With r2SCAN, we obtain for half-Heusler ZrCoBi a hole mass (harmonic mean over directions) of 1.175 m_e. Calculations on a freestanding sheet of TaSe₂ (tantalum selenide) (uniaxial strain of +0.75% parallel to the shortest primitive vector) with r2SCAN (remark: without LO-TO splitting) yield a highest zone-center phonon of 258 cm⁻¹.